Calculated properties

Task: estimate the optB88-vdW result for 1T-titanium diselenide in P-3m1.
Answer: density of electronic states g(E) within roughly 0.2 eV on either side of the Fermi level 0.288 states/eV per atom and Fermi-surface average of vF 4.009 10⁵ m/s

Task: estimate the GGA-PBEsol result for Re2AlB2 in Cmmm.
Answer: calculated energy band gap 0.00 eV

Task: estimate the PET-OMAD-S (machine-learned potential) result for ordered InAl0.5Ga0.5S3 in P1.
Answer: polycrystalline shear wave velocity 2.192 km/s and Debye temperature from elastic wave velocities 251.4 K

Task: estimate the optB88-vdW result for ReSb4(010) in P-1 (film thickness 12.9 Å) (remark: doubtful: it includes the strain energy of another functional's geometry).
Answer: surface energy per unit area 0.55 J m⁻²

Q: What does PET-OMat-S (machine-learned potential) give for InB3Sb4 in Pmm2?
A: The average volume per atom is 21.9 Å³ per atom.

Task: estimate the GGA-PBE result for a slab cut parallel to the (001) plane of palladium (Pd) (thickness t ≈ 10 Å).
Answer: a 2.790 Å, average nearest-neighbour interatomic distance 2.767 Å and thickness d from the bottommost to the topmost atom 7.788 Å

Q: What does GGA-PBE give for a slab cut parallel to the (110) plane of gallium nitride (GaN) (thickness ≈ 10 Å, Al substituted for the outermost Ga)?
A: The ionization energy is 5.47 eV.

Task: estimate the PBE+D3(BJ) result for a sheet of Mg4I5Br3 in Cm (1 layer).
Answer: calculated energy band gap 3.71 eV

Task: estimate the SevenNet-0 (machine-learned potential) result for a neutral Si-on-Sn antisite defect in SnSi5 in I-4m2 (30-atom host supercell, Si-rich regime).
Answer: energy of formation 0.06 eV

Task: estimate the GFN1-xTB (tight binding) result for a substitutional As impurity at the Ge site (site 1 of 5) in Si6CGe5 in P3m1 (1 out of 15) (remark: doubtful: this method may have relaxed the cell to another structure than the given one).
Answer: density of electronic states g(E) within roughly 0.4 eV on either side of the Fermi level 0.140 states/eV per atom

Task: estimate the GGA-PBEsol result for a substitutional P impurity at the O site (2-fold site) in BaSr2MgGe2O8 in P-3m1 (1 out of 16).
Answer: total spin moment ms of the cell 1 μB and largest single-site spin moment (m_max) 0.302 μB

Q: What does PBE+D3(BJ) give for La4AlGa3O12 in R-3 (remark: doubtful: it includes the strain energy of another functional's geometry)?
A: The ΔEf is -2.94 eV atom⁻¹.